DFT results

* Y3Ga2As2 [#166]: r²SCAN net magnetic moment 0.00 μB/atom
* Ca2Pd2Cu [#71]: r²SCAN net magnetic moment 0.00 μB/atom
* FeTiS [F-43m]: HSE06, of the electrons alone, at long wavelengths refractive index 4.101, birefringence 0.000
* Cs3AgSi4 [Pmmn], temperature: 300: r²SCAN lattice thermal conductivity in its best direction at 300 K by the Boltzmann equation in r2SCAN 0.81 W/(m K), lattice thermal conductivity in its worst direction at 300 K by the Boltzmann equation in r2SCAN 0.36 W/(m K), ratio of the best direction's lattice thermal conductivity to the worst's at 300 K by the Boltzmann equation in r2SCAN 2.27, mean lattice thermal conductivity with one isotope of each element at 300 K by the Boltzmann equation in r2SCAN 0.55 W/(m K), mean width of the phonons, as a share of their frequency, in r2SCAN at 300 K 5.2 %, share of the lattice thermal conductivity that is tunnelling between modes in r2SCAN at 300 K 15 %
* TeCl [#12]: r2SCAN+D4 (remark: without LO-TO splitting) highest zone-center phonon frequency 303 cm-1
* Pt4Zn3Al [#139]: r²SCAN formation energy -0.75 eV/atom
* RbLaTa2O7 [#123]: r²SCAN formation energy -3.21 eV/atom
* ZrCuSi [Pnma]: r²SCAN formation energy -0.71 eV/atom
* Y3AsS2 [#164], wavelength: 633, thickness: 200: GGA-PBEsol least plasma energy over polarisations 4.65 eV, ratio of the second-greatest to the greatest of the three principal plasma energies 1, reflectance at 633 nm 19 %, plasmonic quality −ε1/ε2 at 633 nm 0.00, lightness L* 53, redness a* -1
* Sc3Ti2N5 [#139]: r²SCAN width of the clear window above the lowest plasmon 0.13 eV, width of the hyperbolic range of photon energy 0.00 eV, chroma C* 10, lightness L* 50, redness a* -4, yellowness b* -9
* NaBaPdH3 [#194]: r2SCAN with independent particles and r2SCAN's gap, where absorption reaches 1 per μm (remark: by direct transitions alone, 0.51 eV above the indirect gap) photon energy at which absorption reaches 1 per μm 2.35 eV
* CaTiGeO5 [#9]: HSE volume 12.2 Å³/atom